Calculated properties

## ZrSeS2 [P21/m, No. 11], (102) facet, outermost layer half a layer of S, subsurface half a layer of S, Zr, half a layer of S, Se, Se, half a layer of S and Zr
r2SCAN+rVV10 results
surface energy: 0.4 J/m2

## kesterite Ag2ZnGeS4, neutral V_{S} center, S-rich
DFT-r2SCAN results
defect formation energy: 2.0 eV

## wurtzite AlN [P63mc], Li on Al's site next to Zn on Al's site
DFT-r2SCAN results
binding energy (positive if they attract) (Li_Al(+1) + Zn_Al(0) → Li_Al–Zn_Al(+1)): 0.19 eV
binding energy (positive if they attract) (Li_Al(0) + Zn_Al(0) → Li_Al–Zn_Al(0)): 0.28 eV
binding energy (positive if they attract) (Li_Al(0) + Zn_Al(-1) → Li_Al–Zn_Al(-1)): 0.31 eV
binding energy (positive if they attract) (Li_Al(-1) + Zn_Al(-1) → Li_Al–Zn_Al(-2)): -0.27 eV
binding energy (positive if they attract) (Li_Al(-2) + Zn_Al(-1) → Li_Al–Zn_Al(-3)): -1.17 eV

## 4H-SiC [P63mc, No. 186], C_{i}–P_{C} complex
DFT-HSE06 results
remark: P_C–C_i(0) is lower with its parts further apart
binding energy (positive if they attract) (between neutral defects): 1.15 eV

## Rb2Cu2TiS4 [P42/mcm, No. 132], Ti_{Cu} center
r2SCAN with HSE06 band edges results
zero phonon line (hole capture at charge 0): 1.61 eV
relaxation energy (hole capture at charge 0): 0.26 eV
mean phonon energy (hole capture at charge 0): 33 meV
lower bound on the Huang Rhys factor (hole capture at charge 0): 7.7
classical barrier to nonradiative capture (hole capture at charge 0): 1.78 eV
emission peak if radiative (hole capture at charge 0): 1.35 eV

## Rb4Mg3H10 [Cmce, No. 64], Cu_{Mg} center, Wyckoff position 8f (0, 0.12, 0.84), chemical potentials set by the host's decomposition products
r2SCAN with HSE06 band edges results
remark: further charges may be stable
formation energy with Fermi level at valence band top (charge +3): -1.26 eV
formation energy with Fermi level at valence band top (charge +2): -0.53 eV
formation energy with Fermi level at valence band top (charge +1): 0.11 eV
formation energy with Fermi level at valence band top (charge 0): 2.46 eV
formation energy with Fermi level at valence band top (charge -1): 4.95 eV

## zinc-blende GaAs [F-43m, No. 216], Sn_{Ga}–Si_{As} complex
DFT-r2SCAN results
binding energy (positive if they attract) (Si_As(-1) + Sn_Ga(+1) → Si_As–Sn_Ga(0)): 0.51 eV

## CoInTiS3 [P21/m], (10-1) surface, ending in In over S
DFT-r2SCAN results
moment within spheres of topmost atoms (Co): 1.71 μB

## Ge2Sb2Se5 [P-3m1, No. 164], (01-13) facet, outermost layer GeSbSe2, subsurface Se, from the bulk band edges
r2SCAN+rVV10 results
ionization energy: 4.4 eV

## Ge3TeSe2 [P3m1, No. 156], V_{Se} center, 1c (2/3, 1/3, 0.12), at the chemical potentials most favorable to the defect
r2SCAN+rVV10 with HSE06 band edges results
remark: further charges may be stable
formation energy with Fermi level at valence band top (charge +2): 1.49 eV
formation energy with Fermi level at valence band top (charge +1): 1.95 eV
formation energy with Fermi level at valence band top (charge 0): 2.17 eV

## Au2(SeO3)2(SeO4) [Cmc21, No. 36], K_{Au} center
DFT-HSE06 results
transition level above valence band (+1/0): 0.81 eV
transition level below conduction band (+1/0): 1.86 eV
transition level above valence band (0/-1): 1.23 eV
transition level below conduction band (0/-1): 1.44 eV
transition level above valence band (-1/-2): 1.87 eV
transition level below conduction band (-1/-2): 0.80 eV

## BiCu2O4 [I41/a, No. 88], (211) facet, outermost layer Cu, subsurface O
DFT-r2SCAN results
work function: 5.3 eV

## Hg2BeTe3 [Cmc21, No. 36], V_{Te} center, 8b site (0.15, 0.19, 0.39)
DFT-HSE06 results
transition level above valence band (+2/0): 0.39 eV
transition level below conduction band (+2/0): 0.83 eV
transition level above valence band (0/-2): 1.05 eV
transition level below conduction band (0/-2): 0.17 eV

## AgInGeTe4 [I-4, No. 82], In_{Ge} center, Δμ at the growth limit of lowest defect ΔHf
r2SCAN+rVV10 with HSE06 band edges results
formation energy with Fermi level in mid gap: 0.22 eV

## TmNi4Au [F-43m, No. 216], (110) facet, outermost layer half a layer of Ni, subsurface TmNi2Au
DFT-r2SCAN results
work function: 3.9 eV

## BaTi2F10 [C2/c, No. 15], Ga_{Ti} center
DFT-HSE06 results
remark: further charges may be stable
transition level above valence band (+1/-1): 2.00 eV
transition level below conduction band (+1/-1): 4.20 eV